Computed values

Mo(PF<sub>3</sub>)<sub>6</sub>(a) → Mo(PF<sub>3</sub>)<sub>5</sub>(a) + PF<sub>3</sub>(a) on hydrogen-precovered molybdenum (110) at 4.6 H nm⁻² (surface cell area 1.75 nm²) was studied in harmonic transition-state theory on rev-vdW-DF2 (remark: this method missed its lab check on clean surfaces' barriers; any barrier to entering the layer is left out; only an estimate, as no saddle converged; may be too fast, as any rise to the separated fragments isn't counted), where its log₁₀ of the reaction probability per gas-surface collision at 300 °C, without blocking by the layer equals -2.4.
the reaction Ir(EtCp)(chd)* → Ir(chd)* + (EtCp)* on Ir(211) precovered with 1.6 (EtCp) per nm² (1.82 nm² cell, chd: 1,3-cyclohexadiene) was studied in harmonic transition-state theory on optB88-vdW//rev-vdW-DF2 (remark: the same calculation in rev-vdW-DF2 missed its lab check on clean surfaces' barriers; the barrier may be far too high, as the path may not begin at the reactant's lowest pose; may be too fast, as any rise to the separated fragments isn't counted), where its log₁₀ of the reaction probability per gas-surface collision at 300 °C, without blocking by the layer equals 0.0.
Within harmonic transition-state theory on RPBE//rev-vdW-DF2, the reaction Ru(C6H6)(chd)* → Ru(cyclo[CH2CHCHCHCHCH])(C6H6)* + H* on Ru(10-15) precovered with 5.9 NH per nm² (1.69 nm² cell, chd: 1,3-cyclohexadiene) (remark: the barrier may be far too high, as the path may not begin at the reactant's lowest pose; the layer rearranges into a higher form than its reference, and a lower one may exist; the search may have missed a lower arrangement of the layer; DFT didn't follow the whole path; may be too fast, as any rise to the separated fragments isn't counted) is found to have a log₁₀ of the reaction probability per gas-surface collision at 300 °C, without blocking by the layer of -23.5.
HCHO* dissociation to CH<sub>2</sub>* and O* on Rh(111) with 1.9 preadsorbed methylcyclopentadienyl groups per nm² (surface cell area 1.57 nm²) was studied in harmonic transition-state theory on r2SCAN+rVV10//rev-vdW-DF2 (remark: the same calculation in rev-vdW-DF2 missed its lab check on clean surfaces' barriers; any barrier to entering the layer is left out; the slab's lower magnetic state isn't used), where its log₁₀ of the reaction probability per gas-surface collision at 300 °C, without blocking by the layer equals -2.2.